Computed values

Q: What does PBE+D3(BJ) give for rhombohedral AsGaSe2Te in R3m, No. 160?
A: The volume is 23.6 A^3/atom.